* Si0.5Ge0.5(100)-(2×1):H (1 H per dimer atom), reaction Si-H* + RuO4 → Si-(RuO4·H)*, 1.22 nm² periodic slab model: r²SCAN+rVV10 (remark: one random arrangement of the alloy) r(H–O) for the bond formed, product structure 0.97 angstrom, r(O–Si) for the bond formed, product structure 1.65 angstrom
* amorphous SiO2 surface with an OH density of 4.1 nm⁻², reaction C6H15Si* + H2O → C6H16OSi + H* at a full inhibitor layer of butyl(dimethylamino)dimethylsilane (bound by SiMe2(nBu)(NMe2) + H* → SiC6H15* + C2H7N; 2.1 per nm²), 1.45 nm² periodic slab model: r²SCAN+rVV10 (remark: one patch of a glass that a learned potential made; the slab has a lower form) r(H–O) for the bond formed, product structure 0.96 angstrom
* amorphous HfO2 surface with an OH density of 6.7 nm⁻², reaction O-H* + acetone → O-(acetone·H)*, 1.19 nm² periodic slab model: r²SCAN+rVV10 (remark: includes a surface proton's move; one patch of a glass that a learned potential made) r(H–O) for the bond formed, product structure 0.99 angstrom, r(C–O) for the bond formed, product structure 1.47 angstrom
* AlN(0001) with every outermost Al atom capped by NH2 or NH3 in a 3:1 ratio, after MoO2Br2 reacts at N-H* to give N-MoO2Br* and HBr, reaction MoO2Br* + H2 → MoHOBr(OH)*, 1.00 nm² periodic slab model: r²SCAN+rVV10 (remark: the polar slab has an unscreened field; the precursor's own reaction is doubtful; the reference surface relaxed to a lower form) r(H–O) for the bond formed, product structure 0.96 angstrom, r(Mo–H) for the bond formed, product structure 1.75 angstrom
* amorphous TiO2 (4.1 OH per nm²) after chemisorption of (ethylcyclopentadienyl)(pyrrolyl)ruthenium as O-Ru(EtCp)* at O-H* sites with release of pyrrole, reaction Ru(EtCp)* + H2 → RuH(EtCp)* + H* (with that H on an atom that held the fragment), 1.46 nm² periodic slab model: r²SCAN+rVV10 (remark: one patch of a glass that a learned potential made; the path runs on past a lower product) r(H–O) for the bond formed, product structure 0.97 angstrom, r(Ru–H) for the bond formed, product structure 1.67 angstrom
* amorphous Ta2O5 with 4.7 OH/nm² after ruthenocene reacts as O-H* + RuCp2 → O-Ru(C5H5)* + CpH, reaction Ru(C5H5)* + H2 → RuH(C5H5)* + H* (with that H on an atom that held the fragment), 1.27 nm² periodic slab model: r²SCAN+rVV10 (remark: one patch of a glass that a learned potential made; the slab has a lower form) r(H–O) for the bond formed, product structure 0.96 angstrom, r(Ru–H) for the bond formed, product structure 1.65 angstrom
* clean W(110) surface, reaction C3H7O* → C3H6 + OH* at a full inhibitor layer of isopropanol (bound by iPrOH → C3H7O* + ½ H2; 4.0 per nm²), 1.48 nm² periodic slab model: r²SCAN+rVV10 r(H–O) for the bond formed, product structure 0.96 angstrom
* (2×1)-reconstructed Si(100) with each dimer capped by one NH2 and one H (NH2 groups all on the same side of the row), reaction N-H* + MoO2Cl2 → N-MoOCl2(OH)*, 1.18 nm² periodic slab model: r²SCAN+rVV10 (remark: other bonds change too) r(H–O) for the bond formed, product structure 0.97 angstrom, r(Mo–N) for the bond formed, product structure 2.01 angstrom